| compound | symmetry | case | functional | remark | phonon frequency (below which 50% of the heat is carried) [THz] | phonon mean free path (below which 50% of the heat is carried) [nm] |
|---|---|---|---|---|---|---|
| C | Fd-3m, cubic | substitutional Bi (Bi_C), BTE-RTA, T = 300 K, q = +1, n_def = 1e20 cm⁻³, carrier-phonon scattering not included | PBEsol (partly with r2SCAN force constants) + T-matrix and Boltzmann transport | the same calculation in r2SCAN missed its lab check on dopants that give free carriers; from a small supercell, whose images affect the defect strongly | 14 | 110 |
| wurtzite GaN | - | Ga-site In (In_Ga), uncharged defects at 1E20/cm3, 300 K, relaxation-time approx. | r2SCAN + T-matrix and Boltzmann transport | this method missed its lab check | 2.4 | 580 |
| zinc-blende AlP | - | Al-site Ge (Ge_Al), BTE-RTA, T = 300 K, q = +1, n_def = 1e20 cm⁻³, carrier-phonon scattering not included | PBEsol (partly with r2SCAN force constants) + T-matrix and Boltzmann transport | the same calculation in r2SCAN missed its lab check on dopants that give free carriers; the defect's scattering is probably a little low | 2.3 | 230 |
| c-BN | - | B-site Sb (Sb_B), 1 × 10²⁰ cm⁻³ defects in the +1 charge state, 1 unpaired electron each, at 300 K in the relaxation time approximation, excluding scattering by free carriers | r2SCAN + T-matrix and Boltzmann transport | this method missed its lab check on dopants that give free carriers; the defect's scattering is probably a little low; leaves out scattering by the defect's spin or reorientation | 12 | 74 |
| corundum (Al2O3) | - | Al-site Sr (Sr_Al), RTA at 300 K, 1×10²⁰ cm⁻³ defects in the -1 charge state, Sr displaced from the lattice site on relaxation, without phonon–carrier scattering | PBEsol (partly with r2SCAN force constants) + T-matrix and Boltzmann transport | the same calculation in r2SCAN missed its lab check on dopants that give free carriers; the defect's scattering is probably a little low | 4.4 | 38 |
| bixbyite In2O3 | - | In-site Zr (Zr_In), In site with C2 symmetry, charge state +1, free-carrier scattering neglected, defect concentration 1 × 10²⁰ cm⁻³, at 300 K, within the RTA | r2SCAN + T-matrix and Boltzmann transport | this method missed its lab check on dopants that give free carriers; the defect's scattering is probably a little low | 1.5 | 120 |
| β-Ga2O3 | C2/m, monoclinic | O-site Se (Se_O), RTA at 300 K, 1×10²⁰ cm⁻³ neutral defects on three-coordinate oxygen sites bonded to two octahedral gallium atoms | r2SCAN + T-matrix and Boltzmann transport | this method missed its lab check | 2.1 | 92 |
| 4H-SiC | P6_3mc, hexagonal | C-site B (B_C), 4H polytype, quasi-cubic (k) C site, neutral, 1 unpaired electron, 1e20 defects/cm³, 300 K, relaxation-time approximation | HSE06 (partly with r2SCAN force constants) + T-matrix and Boltzmann transport | the same calculation in r2SCAN missed its lab check; leaves out scattering by the defect's spin or reorientation; rough, as its electronic state depends on the k-points; the force constants are rough | 2.7 | 1000 |
| zinc-blende InP | F-43m | interstitial F, charge -1, no free-carrier scattering, 1e20 defects/cm³, 300 K, relaxation-time approximation | HSE06 (partly with r2SCAN force constants) + T-matrix and Boltzmann transport | the same calculation in r2SCAN missed its lab check on dopants that give free carriers; the defect's scattering is probably a little low | 1.4 | 520 |
| zinc-blende GaAs | F-43m | B on Ga's site, neutral, 1e20 defects/cm³, 300 K, relaxation-time approximation | r2SCAN + T-matrix and Boltzmann transport | this method missed its lab check | 1.5 | 260 |
| zinc-blende InAs | F-43m | Se on As's site, charge +1, no free-carrier scattering, 1e20 defects/cm³, 300 K, relaxation-time approximation | r2SCAN + T-matrix and Boltzmann transport | this method missed its lab check on dopants that give free carriers; the defect's scattering is probably a little low; the host's gap nearly or wholly closes in this functional | 1.1 | 390 |
| β-Si3N4 | - | Si-site Li (Li_Si), BTE-RTA, T = 300 K, q = -3, n_def = 1e20 cm⁻³, carrier-phonon scattering not included | HSE06 (partly with r2SCAN force constants) + T-matrix and Boltzmann transport | the same calculation in r2SCAN missed its lab check on dopants that give free carriers; the defect's scattering is probably a little low; this method makes the pure crystal's conductivity far too high | 3.4 | 430 |
| zinc-blende BAs | - | B-site P (P_B), 1 × 10²⁰ cm⁻³ defects in the +1 charge state, 1 unpaired electron each, at 300 K in the relaxation time approximation, excluding scattering by free carriers | PBEsol (partly with r2SCAN force constants) + T-matrix and Boltzmann transport | the same calculation in r2SCAN missed its lab check on dopants that give free carriers; leaves out scattering by the defect's spin or reorientation; rough, as its electronic state depends on the k-points | 4.3 | 190 |
| alpha-Ge | - | Fe at an interstitial site (Fe_i), within the relaxation time approximation at 300 K, 1 × 10^20 defects per cm^3, each with charge +1 and 3 unpaired electrons, no scattering by free carriers | r2SCAN + T-matrix and Boltzmann transport | this method missed its lab check on dopants that give free carriers; leaves out scattering by the defect's spin or reorientation; rough, as its electronic state depends on the k-points; rough, as an atom is too loosely held to be harmonic | 1.6 | 140 |
| zinc-blende AlAs | F-43m | W on Al's site, charge +1, 2 unpaired electrons, no free-carrier scattering, 1e20 defects/cm³, 300 K, relaxation-time approximation | PBEsol (partly with r2SCAN force constants) + T-matrix and Boltzmann transport | the same calculation in r2SCAN missed its lab check on dopants that give free carriers; the defect's scattering is probably a little low; leaves out scattering by the defect's spin or reorientation | 2.1 | 87 |
| MgO | Fm-3m | Ga on Mg's site, charge +1, no free-carrier scattering, 1e20 defects/cm³, 300 K, relaxation-time approximation | HSE06 (partly with r2SCAN force constants) + T-matrix and Boltzmann transport | the same calculation in r2SCAN missed its lab check on dopants that give free carriers; the defect's scattering is probably a little low | 6.2 | 30 |
| diamond cubic Si | - | substitutional vanadium, within the relaxation time approximation at 300 K, 1 × 10^20 defects per cm^3, each with charge -1 and 2 unpaired electrons, no scattering by free carriers | r2SCAN + T-matrix and Boltzmann transport | this method missed its lab check on dopants that give free carriers; leaves out scattering by the defect's spin or reorientation | 1.7 | 1400 |
| wurtzite ZnO | P6_3mc, hexagonal | Zn-site La (La_Zn), BTE-RTA, T = 300 K, q = +1, n_def = 1e20 cm⁻³, carrier-phonon scattering not included | PBEsol (partly with r2SCAN force constants) + T-matrix and Boltzmann transport | the same calculation in r2SCAN missed its lab check on dopants that give free carriers; the defect's scattering is probably a little low | 2.6 | 40 |
| 2H-AlN | - | Fe at an interstitial site (Fe_i), BTE-RTA, T = 300 K, q = +2, n_def = 1e20 cm⁻³, carrier-phonon scattering not included | r2SCAN + T-matrix and Boltzmann transport | this method missed its lab check on dopants that give free carriers; the defect's scattering is probably a little low | 3.5 | 420 |
| zinc-blende GeSi | F-43m, cubic | Si-site Ga (Ga_Si), ordered cell, defect charge -1, defect density 1e20 cm⁻³, relaxation time approximation at 300 K, scattering by free carriers not included | PBEsol (partly with r2SCAN force constants) + T-matrix and Boltzmann transport | the same calculation in r2SCAN missed its lab check on dopants that give free carriers; the real, disordered material conducts heat much less well | 1.6 | 900 |
| wurtzite InN | - | In-site Ge (Ge_In), BTE-RTA, T = 300 K, q = +1, n_def = 1e20 cm⁻³, carrier-phonon scattering not included | PBEsol (partly with r2SCAN force constants) + T-matrix and Boltzmann transport | the same calculation in r2SCAN missed its lab check on dopants that give free carriers; the defect's scattering is probably a little low; the host's gap nearly or wholly closes in this functional | 1.7 | 390 |
| rutile GeO2 | - | O-site Cl (Cl_O), BTE-RTA, T = 300 K, q = +1, n_def = 1e20 cm⁻³, carrier-phonon scattering not included | r2SCAN + T-matrix and Boltzmann transport | this method missed its lab check on dopants that give free carriers; the defect's scattering is probably a little low; rough, as an atom is too loosely held to be harmonic | 4.1 | 58 |
| monoclinic HfO2 | P21/c | Y on Hf's site, charge -1, no free-carrier scattering, 1e20 defects/cm³, 300 K, relaxation-time approximation | HSE06 (partly with r2SCAN force constants) + T-matrix and Boltzmann transport | the same calculation in r2SCAN missed its lab check on dopants that give free carriers; the defect's scattering is probably a little low; the host's anharmonic force constants fit less well than usual | 2.2 | 43 |
| zinc-blende BP | F-43m | La on B's site, neutral, La relaxed off the site, 1e20 defects/cm³, 300 K, relaxation-time approximation | HSE06 (partly with r2SCAN force constants) + T-matrix and Boltzmann transport | the same calculation in r2SCAN missed its lab check; from a small supercell, whose images affect the defect strongly; rough, as an atom is too loosely held to be harmonic; the force constants are rough | 6.2 | 63 |
| zinc-blende GaSb | - | Sb-site Si (Si_Sb), BTE-RTA, T = 300 K, q = -1, n_def = 1e20 cm⁻³, carrier-phonon scattering not included | HSE06 (partly with r2SCAN force constants) + T-matrix and Boltzmann transport | the same calculation in r2SCAN missed its lab check on dopants that give free carriers; the defect's scattering is probably a little low | 1.1 | 650 |
| wurtzite BeO | P6_3mc, hexagonal | O-site N (N_O), charge 0, 1 unpaired e⁻, defect conc. 1E20/cm³, temp. 300 K, BTE-RTA | PBEsol (partly with r2SCAN force constants) + T-matrix and Boltzmann transport | the same calculation in r2SCAN missed its lab check; leaves out scattering by the defect's spin or reorientation | 11 | 53 |